Simulation summary

| formula | case | method | remark | segregation energy at the most stable site, relative to the most stable site in bulk Ir (negative = bound) [eV] |
|---|---|---|---|---|
| W at the Σ11 (113)[1-10] symmetric tilt grain boundary in fcc Ir | 1.17 solute atoms per nm² | PBEsol | the same calculation in r2SCAN missed its lab check | -0.06 |